DFT results

| compound | system | theory | remark | maximum attractive force on the departing OH [eV/Å] | vertical displacement of OH at maximum force [Å] | off-normal angle of the OH trajectory as it gets clear of the surface [deg] | lateral kinetic energy of OH as it clears the surface [eV] | rovibrational kinetic energy of OH as it clears the surface [eV] | slab kinetic energy as OH clears the surface [eV] |
|---|---|---|---|---|---|---|---|---|---|
| rearranged form of amorphous HfO2 with F, then modified (added HF: 0.8 per nm²) | recoil ejection of OH from the surface, OH launched as a whole with 11.13 eV along the outward normal, its O having 2 bonds to surface Hf and lying 2.52 Å below the outermost atom, 1.19 nm² surface cell, T = 0 K, single trajectory | r2SCAN molecular dynamics | a learned potential made the glass | 5.32 | 1.61 | 31 | 0.39 | 0.08 | 1.90 |